NbMo<sub>3</sub>Se<sub>6</sub>Te<sub>2</sub> (P3m1), P<sub>Te</sub> (site 1 of 2), sublattice concentration 1/8
functional: optB88-vdW
average DOS within approximately ±0.4 eV of the Fermi level: 0.384 states/eV per atom

Fe<sub>2</sub>CoPd<sub>9</sub> (P4/mmm), Pt<sub>Pd</sub> (site 1 of 4), sublattice concentration 1/36
functional: r²SCAN
lattice parameter along the a axis: 3.847 Å
length of lattice vector c: 11.64 Å
avg. dopant–NN distance (12 neighbors): 2.730 Å
change in average atomic volume: 0.025 %

RhCo(10-10) surface (P-3m1), 11.3 Å thin film
functional: GGA-PBEsol
E<sub>vac</sub> − E<sub>F</sub>: 4.83 eV

La3Ni4Ga2 (C2/m), (010) surface, 8.4 Å film
functional: GGA-PBEsol
average DOS within approximately ±0.2 eV of the Fermi level: 0.832 states/eV per atom

Hg<sub>2</sub>ZnTe<sub>3</sub>(11-20) surface (P3m1), 9.0 Å thin film
functional: r²SCAN+D3(BJ)-ATM
calculated bandgap: 1.25 eV

Ti<sub>3</sub>MoGa<sub>2</sub>(100) surface (Cmmm), 6.4 Å thin film
functional: GGA-PBEsol
E<sub>vac</sub> − E<sub>F</sub>: 4.58 eV

In<sub>5</sub>GaP<sub>2</sub>Sb<sub>4</sub> (P1), Sn<sub>In</sub> (site 3 of 5), sublattice concentration 1/10
functional: r²SCAN
lattice parameter along the a axis: 4.455 Å
lattice constant b: 7.750 Å
length of lattice vector c: 11.73 Å
avg. dopant–NN distance (4 neighbors): 2.772 Å
change in average atomic volume: 1.178 %

Y<sub>2</sub>Pt<sub>6</sub>P(0001) surface (R-3m), 11.3 Å thin film
functional: HSE
calculated bandgap: 0.00 eV

Y<sub>2</sub>Au<sub>2</sub>Zn<sub>3</sub> (C2/m)
functional: HSE12
calculated bandgap: 0.00 eV

Mg<sub>4</sub>IrCu<sub>2</sub>(0001) surface (R-3m), 7.0 Å thin film
functional: HSE
calculated bandgap: 0.00 eV

HgS (Cmc2<sub>1</sub>)
functional: MACE-MPA-0 (machine-learned potential)
incompressibility: 48 GPa
measured: HgS (α (cinnabar), P3121): bulk modulus = 19.4 GPa (298 K)

G-phase Ti<sub>6</sub>Ni<sub>7</sub>Al<sub>16</sub>, Co<sub>Ni</sub> (site 1 of 2), sublattice concentration 1/7
functional: DFT-LDA
remark: doubtful: it includes the strain energy of another functional's geometry
substitutional energy: 0.00 eV

CaCuBi (P31m), neutral Bi-on-Ca antisite, 27-atom cell, from the pure elements
functional: rev-vdW-DF2
remark: doubtful: it includes the strain energy of another functional's geometry
ΔE<sub>f</sub>: 2.94 eV

CuMnZrS4 (Imma), Te substituting for S (next to 1 Cu, 1 Mn and 2 Zr), 1 in 16
functional: HISS
net spin magnetization integrated over the cell: 16 Bohr magnetons
largest local magnetic moment (spin contribution): 4.423 Bohr magnetons

Ba<sub>5</sub>Bi<sub>2</sub>O<sub>2</sub> (P4/mmm), V<sub>Bi</sub><sup>0</sup> (8-fold site), 36-atom supercell, elemental reference states
functional: r²SCAN
ΔE<sub>f</sub>: 3.58 eV

Sn<sub>3</sub>O<sub>4</sub> (P2<sub>1</sub>/c), ultrathin sheet, layer count 1
functional: rev-vdW-DF2
cleavage energy: 0.31 J/m^2

Mg2GeSiO6 (P21/c)
functional: GGA-PBEsol
mean atomic volume: 8.7 Å³/atom

NaCa<sub>3</sub>Bi<sub>2</sub>H (Immm)
functional: r²SCAN
hole effective mass m<sub>h</sub>* harmonically averaged over directions: 0.387 mₑ

MoPt<sub>3</sub>Cu<sub>2</sub> (P4/mmm)
functional: SevenNet-0 (machine-learned potential)
formation enthalpy: -0.26 eV/atom

La<sub>3</sub>Se<sub>2</sub>S (P-3m1), O<sub>S</sub>, sublattice concentration 1/4
functional: r²SCAN
average DOS within approximately ±0.4 eV of the Fermi level: 0.565 states/eV per atom

RbCu<sub>4</sub>Se<sub>3</sub> (P4/mmm), Cd<sub>Cu</sub>, sublattice concentration 1/16
functional: GGA-PBEsol
average DOS within approximately ±0.4 eV of the Fermi level: 0.377 states/eV per atom

TaVSi (P4/nmm)
functional: GGA-PBEsol
mean atomic volume: 14.3 Å³/atom

K<sub>2</sub>MgH<sub>4</sub>(001) surface (I4/mmm), 20.1 Å thin film
functional: PBEsol+D3
VBM depth below vacuum: 3.57 eV

InGa<sub>4</sub>As<sub>2</sub>Sb<sub>3</sub> (Cm)
functional: HSE
calculated widest DOS gap near the Fermi level E<sub>F</sub>: 0.494 eV
calculated electronic gap between occupied and empty levels: 0.494 eV

SrMgAuAg(11-20) surface (R3m), 14.0 Å thin film
functional: r²SCAN
E<sub>vac</sub> − E<sub>F</sub>: 3.43 eV

RuZn<sub>2</sub>Si(10-10) surface (P6<sub>3</sub>/mmc), 6.9 Å thin film
functional: r²SCAN
surface energy: 1.93 J/m^2

BeAg2SnTe2S2 (C2)
functional: PET-OMat-S (machine-learned potential)
formation enthalpy: -0.30 eV/atom

MnPt<sub>4</sub>Pd<sub>3</sub> (I4/mmm)
functional: HSE
average DOS within approximately ±0.4 eV of the Fermi level: 0.558 states/eV per atom
electron spin polarization in an energy window around E<sub>F</sub>: -28.16 %
largest local magnetic moment (spin contribution): 4.357 Bohr magnetons

ordered LuSe<sub>0.75</sub>S<sub>0.25</sub> (Pm-3m)
functional: DFT-LDA
average DOS within approximately ±0.4 eV of the Fermi level: 0.440 states/eV per atom

Bi<sub>5</sub>Sb<sub>3</sub>S<sub>12</sub> (Pm)
functional: MS1
remark: doubtful: it includes the strain energy of another functional's geometry
formation enthalpy: -0.25 eV/atom

ZrNbRuC (P-6m2)
functional: r²SCAN
lattice parameter along the a axis: 3.146 Å
length of lattice vector c: 13.64 Å
crystal density: 8.444 g/cm³
average nearest-neighbor distance ⟨d<sub>NN</sub>⟩: 2.364 Å
minimum distance between any two atoms: 2.194 Å

PtCu (Pmc2<sub>1</sub>)
functional: GGA-PBEsol
average DOS within approximately ±0.4 eV of the Fermi level: 0.712 states/eV per atom